Sc2C [Fd-3m] by r2SCAN meta-GGA => interband ε2 at 0.5 eV 24, interband ε2 at 0.75 eV 16, interband ε2 at 1 eV 18, interband ε2 at 1.25 eV 10, interband ε2 at 1.5 eV 9.8, interband ε2 at 2 eV 18
TiNbIn [C2/m] by r2SCAN meta-GGA => interband ε2 at 0.5 eV 78, interband ε2 at 0.75 eV 50, interband ε2 at 1 eV 34, interband ε2 at 1.25 eV 29, interband ε2 at 1.5 eV 24, interband ε2 at 2 eV 22